{"compound": "ZrPtAl", "space_group": "P-62m", "method": "DFT (LDA)", "DOS within ~0.2 eV of E_F [states/eV per atom]": 0.452}
{"compound": "WMoC2", "space_group": "Amm2", "method": "SCAN", "DOS within ~0.2 eV of E_F [states/eV per atom]": 0.175}
{"compound": "Co2WTa3", "space_group": "Fmm2", "method": "MS0", "DOS within ~0.2 eV of E_F [states/eV per atom]": 0.813}
{"compound": "Zr6NiGa2", "space_group": "P-62m", "method": "DFT-r2SCAN", "DOS within ~0.2 eV of E_F [states/eV per atom]": 1.094}